First-principles data

Task: estimate the PBEsol ΔSCF on HSE06 geometries result for a Hf atom (bonded to 6 O at 1.95 to 2.48 Å; 0.8 Å into the amorphous SiO2 from the SiO2/HfO2 interface nearest the channel's lower face) in a stack of HfO2/SiO2 on Si0.5Ge0.5(001) strained to Si (remark: atoms' shifts narrowly missed their lab check; one small model of the interface; the alloy is an ordered stand-in; a final state kept from drawing electrons into an empty level; the frozen core made Hf's shifts 21% too large in test molecules; includes this model's interface dipole).
Answer: hafnium 4f binding energy minus its average over the interior of the amorphous HfO2 layer 0.45 eV, initial-state (IS) term of the Hf 4f core-level shift (CLS) with the mean line inside the amorphous HfO2 taken as zero 0.23 eV and Hf 4f final-state shift vs. the mean BE inside the a-HfO2 layer 0.22 eV

Task: estimate the PBEsol ΔSCF on HSE06 geometries result for a Hf atom (bonded to 8 O at 2.08 to 2.46 Å; 2.1 Å into the amorphous HfO2 from the SiO2/HfO2 interface nearest the channel's upper face) in a stack of (001) silicon with HfO2 over an interlayer of SiO2 (remark: atoms' shifts narrowly missed their lab check; one small model of the interface; a final state kept from drawing electrons into an empty level; the frozen core made Hf's shifts 21% too large in test molecules).
Answer: hafnium 4f binding energy minus its average over the interior of the amorphous HfO2 layer 0.33 eV, initial-state (IS) term of the Hf 4f core-level shift (CLS) with the mean line inside the amorphous HfO2 taken as zero 0.33 eV and Hf 4f final-state shift vs. the mean BE inside the a-HfO2 layer 0.00 eV

Task: estimate the LAK ΔSCF on r²SCAN geometries result for a Hf atom (bonded to 5 O at 1.99 to 2.25 Å, 1 F at 2.11 Å and 1 Pt at 3.20 Å; bonded to the added F; 3.0 Å into the monoclinic HfO2(010) from the electrode's outer plane) at F on O's site (2.4 Å into the monoclinic HfO2(010) from the electrode's outer plane) in a stack of Pt(111)/monoclinic HfO2(010)/Pt(111) stack (remark: atoms' shifts narrowly missed their lab check; one small model of the interface; the frozen core made Hf's shifts 21% too large in test molecules).
Answer: Hf 4f CLS vs. the same atom with the defect absent 0.38 eV

Q: What does HSE06 ΔSCF give for a Hf atom (bonded to 6 O at 2.00 to 2.19 Å; 2.4 Å from the defect's centre; 3.4 Å into the orthorhombic Hf0.5Zr0.5O2 from the interface) at an O vacancy (charge +2; 4.5 Å into the orthorhombic Hf0.5Zr0.5O2 from the interface) in a stack of (100)-oriented orthorhombic Hf0.5Zr0.5O2 on amorphous SiO2 (remark: atoms' shifts narrowly missed their lab check; one small model of the interface; the alloy is an ordered stand-in; the frozen core made Hf's shifts 21% too large in test molecules)?
A: The ΔBE Hf 4f vs. the mean reference line in pristine orthorhombic Hf0.5Zr0.5O2 is 0.19 eV.

Task: estimate the HSE06 ΔSCF on HSE06+D3(BJ) geometries result for a Hf atom (bonded to 5 O at 1.97 to 2.25 Å and 1 F at 2.07 Å; bonded to the added F; 2.2 Å into the amorphous HfO2 from the interface) at an O vacancy with added F (charge +1; 1.0 Å into the amorphous HfO2 from the interface) in a stack of a-HfO2/1L-MoS2 heterostructure (remark: atoms' shifts narrowly missed their lab check; one small model of the interface; the frozen core made Hf's shifts 21% too large in test molecules).
Answer: Hf 4f XPS peak shift toward higher binding energy from the average position inside the amorphous HfO2 before the defect is introduced 0.60 eV

Task: estimate the PBEsol ΔSCF on HSE06 geometries result for a Hf atom (bonded to 7 O at 2.05 to 2.32 Å; bonded to the added O; 3.2 Å into the amorphous HfO2 from the interface) at interstitial O (charge 0; 2.8 Å into the amorphous HfO2 from the interface) in a stack of a-HfO2 on a-In3GaZn2O8 (remark: atoms' shifts narrowly missed their lab check; one small model of the interface; includes a wider rearrangement of the stack; atoms move off their sites; the frozen core made Hf's shifts 21% too large in test molecules).
Answer: Hf 4f CLS vs. the same atom with the defect absent -0.05 eV, initial-state Hf 4f binding energy shift relative to the same atom in the defect-free structure -0.07 eV and final-state component of the Hf 4f CLS vs. the same atom in the defect-free cell 0.02 eV

Task: estimate the HSE06 ΔSCF on r²SCAN geometries result for a defect pair of F at the O position and Ti at the Hf position in m-HfO2 (charge +1, on the O site with 3 Hf at 2.04 to 2.14 Å, atom: Hf with 6 O at 2.03 to 2.21 Å and 1 F at 2.18 Å, 2.2 Å from the defect) (remark: such values missed their lab check, which had only other elements; the frozen core may make Hf's shifts 10 to 20% too large).
Answer: ΔBE(Hf 4f) vs. defect-free bulk 0.54 eV

Q: What does r²SCAN ΔSCF on HSE06 geometries give for a Hf atom (bonded to 5 O at 1.98 to 2.05 Å; 2.9 Å from the defect's centre; 1.2 Å into the amorphous HfO2 from the interface) at an O vacancy with added 2 H (charge +4; 1.0 Å into the amorphous InGaZn4O7 from the interface) in a stack of a-HfO2 on a-InGaZn4O7 (remark: atoms' shifts narrowly missed their lab check; one small model of the interface; includes a wider rearrangement of the stack; the passivant doesn't stay bonded at the defect; the frozen core made Hf's shifts 21% too large in test molecules)?
A: The Hf 4f CLS vs. the same atom with the defect absent is 0.15 eV.

Q: What does r²SCAN ΔSCF on HSE06+D3(BJ) geometries give for a Hf atom (bonded to 6 O at 2.05 to 2.23 Å; 2.4 Å from the defect's centre; 5.6 Å into the amorphous HfO2 from the interface) at an O vacancy (charge +2; 6.2 Å into the amorphous HfO2 from the interface) in a stack of a-HfO2/1L-WS2 heterostructure (remark: atoms' shifts narrowly missed their lab check; one small model of the interface; includes a wider rearrangement of the stack; the frozen core made Hf's shifts 21% too large in test molecules)?
A: The Hf 4f CLS vs. the same atom with the defect absent is 0.75 eV.

Task: estimate the HSE06 ΔSCF on r²SCAN geometries result for a defect pair of antisite Si on the Hf sublattice and an O vacancy defect in HfSiO4 [I41/amd, No. 141] (charge 0, atom: Hf with 7 O at 2.10 to 2.30 Å, 2.2 Å from the defect) (remark: such values missed their lab check, which had only other elements; the frozen core may make Hf's shifts 10 to 20% too large).
Answer: ΔBE(Hf 4f) vs. defect-free bulk -0.43 eV

Q: What does PBEsol ΔSCF on r²SCAN geometries give for a Hf atom (bonded to 5 O at 2.02 to 2.19 Å, 1 F at 2.24 Å and 1 N at 2.70 Å; bonded to the added F; 2.7 Å into the amorphous HfO2 from the electrode's outer plane) at interstitial F (1.7 Å into the amorphous HfO2 from the electrode's outer plane) in a stack of a-HfO2 between two TiN(001) contacts (remark: atoms' shifts narrowly missed their lab check; one small model of the interface; the stack has a lower, rebuilt form; includes a wider rearrangement of the stack; atoms move off their sites; without the defect, a final state screened by an electron from the metal, up to 1 eV under the poorly screened one; a final state screened by an electron from the metal, up to 1 eV under the poorly screened one; the frozen core made Hf's shifts 21% too large in test molecules)?
A: The Hf 4f CLS vs. the same atom with the defect absent is 1.22 eV, the initial-state Hf 4f binding energy shift relative to the same atom in the defect-free structure is 0.98 eV and the final-state component of the Hf 4f CLS vs. the same atom in the defect-free cell is 0.24 eV.

Task: estimate the r²SCAN ΔSCF on HSE06+D3(BJ) geometries result for a Hf atom (bonded to 5 O at 2.00 to 2.08 Å and 1 H at 2.20 Å; bonded to the added H; 3.4 Å into the amorphous HfO2 from the interface) at an O vacancy with added H (charge +1; 1.9 Å into the amorphous HfO2 from the interface) in a stack of amorphous HfO2 on monolayer WSe2 (remark: atoms' shifts narrowly missed their lab check; one small model of the interface; the frozen core made Hf's shifts 21% too large in test molecules).
Answer: Hf 4f CLS vs. the same atom with the defect absent 0.38 eV